Computed values

When the reaction SiH2OH* → SiH2* + OH* on Si-terminated hexagonal MoSi2(10-11) is calculated with rev-vdW-DF2 (remark: this method missed its lab check; the surface itself rearranges), the E_TS − E_IS, with the adsorbed reactant as initial state is 0.18 eV.
We ran RPBE//rev-vdW-DF2 on loss of the cyclo-CCHCHCHCH ligand from Ir(cyclo-CCHCHCHCH)(CH₂CHCHCH₂)* to the Ir(111) surface, leaving Ir(CH₂CHCHCH₂)* (remark: the saddle has no imaginary mode on a rigid slab) and found that its E_TS − E_IS, with the adsorbed reactant as initial state is 0.97 eV.
When the formation of Al(N(CH₃)₂)I* and N(CH₃)₂* from Al(N(CH₃)₂)2I* on the Al-terminated (110) facet of γ-phase TiAl is calculated with optB88-vdW//rev-vdW-DF2 (remark: the same calculation in rev-vdW-DF2 missed its lab check), the E_TS − E_IS, with the adsorbed reactant as initial state is 0.78 eV and the transition-state energy relative to the gas-phase reactant is -2.17 eV.
We ran rev-vdW-DF2 on breakdown of Ru(C₂H₅)(CO) already adsorbed on ruthenium (10-11) into Ru(C₂H₅)* and CO* (remark: this method missed its lab check) and found that its E_TS − E_IS, with the adsorbed reactant as initial state is 0.07 eV.
We ran optB88-vdW//rev-vdW-DF2 on CH₂NH(ads) → CHNH(ads) + H(ads) on the Cu(111) surface (remark: the same calculation in rev-vdW-DF2 missed its lab check) and found that its E_TS − E_IS, with the adsorbed reactant as initial state is 1.25 eV and its transition-state energy relative to the gas-phase reactant is 0.49 eV.
We ran r²SCAN+rVV10//rev-vdW-DF2 on the reaction tmm* → CH2C(CH)CH2* + H* on Si-terminated tetragonal WSi2(112) (tmm: trimethylenemethane) (remark: the same calculation in rev-vdW-DF2 missed its lab check) and found that its E_TS − E_IS, with the adsorbed reactant as initial state is 1.28 eV.
We ran r²SCAN+rVV10//rev-vdW-DF2 on the reaction cyclo[CH2CH2CH2CHCH]* → cyclo[CH2CH2CHCHCH]* + H* on Ni/Si-terminated NiSi(111) (remark: the same calculation in rev-vdW-DF2 missed its lab check) and found that its E_TS − E_IS, with the adsorbed reactant as initial state is 1.24 eV and its transition-state energy relative to the gas-phase reactant is -0.72 eV.
When Mo(CH₂CHCHCH₂)(ads) → Mo(CH₂CHCHCH)(ads) + H(ads) on the Mo(110) surface is calculated with RPBE//rev-vdW-DF2, the E_TS − E_IS, with the adsorbed reactant as initial state is 0.69 eV.
We ran rev-vdW-DF2 on the elementary step MoO(NH)* → MoON* + H* on β-Mo₂N(001) (Mo/N termination) (remark: this method missed its lab check) and found that its E_TS − E_IS, with the adsorbed reactant as initial state is 1.61 eV.
We ran optB88-vdW//rev-vdW-DF2 on CH₃N(ads) → CH₂N(ads) + H(ads) on the W(110) surface (remark: the same calculation in rev-vdW-DF2 missed its lab check) and found that its E_TS − E_IS, with the adsorbed reactant as initial state is 0.60 eV.
We ran r²SCAN+rVV10//rev-vdW-DF2 on the reaction Ti(CH3)(Cp)* → Ti(Cp)* + CH3* on Si-terminated C54-TiSi2(111) (remark: the same calculation in rev-vdW-DF2 missed its lab check) and found that its E_TS − E_IS, with the adsorbed reactant as initial state is 0.14 eV.
When the reaction BC* → B* + C* on Si-terminated MnP-type RhSi(011) (axes b < a < c) is calculated with optB88-vdW//rev-vdW-DF2 (remark: the same calculation in rev-vdW-DF2 missed its lab check; only an estimate, as no saddle converged), the E_TS − E_IS, with the adsorbed reactant as initial state is 1.95 eV.